{"compound": "Ba2AlTaO6", "space_group": "P4/mmm", "system": "-1% biaxial strain in the (001) plane", "method": "r²SCAN", "remark": "doubtful", "mean electron effective mass [m_e]": 0.43}